| Compound | Symmetry | Case | experimental value | Theory | Calculated E_gap [eV] |
|---|---|---|---|---|---|
| Co5GaAl4 | P4/mmm | (110) surface, 6.0 Å film | - | HSE06 | 0.00 |
| AgAlS2 | R-3m | - | AgAlS2 (chalcopyrite, I-42d): band gap 3.13 eV | HSE06 | 2.64 |
| SrIr₂SnSb | P4/nmm | - | - | HSE06 | 0.00 |
| SrTiSn₃ (11-20) surface | P6₃/mmc | d_slab = 6.9 Å | - | HSE06 | 0.00 |
| CdZn₃Se₃Te | P3m1 | - | - | HSE06 | 0.72 |
| Sc₂TaNbGe₂ (001) surface | P-4m2 | d_slab = 14.7 Å | - | HSE06 | 0.00 |
| RhPt₈Pd₂ | C2/m | - | - | LDA | 0.00 |
| Cd₂SnBr₆ | C2/m | - | - | r²SCAN+D3(BJ) | 2.56 |
| Zn6TeSe5 | C2 | - | - | HSE06 | 1.42 |
| CaPdBi | - | (100) film, about 11 Å thick (on the ordered crystal's own axes), with Sb for the outermost Bi | - | HSE06 | 0.00 |
| Pt₂ZnGe₂ | - | film with its surfaces parallel to the (11-20) planes, ≈9-Å-thick layer with the outermost Pt substituted by Ag, indices in the ordered crystal's lattice basis | - | HSE06 | 0.00 |
| NiAgBi₂ (11-20) surface | P-3m1 | d_slab = 12.9 Å | - | r²SCAN+rVV10 | 0.00 |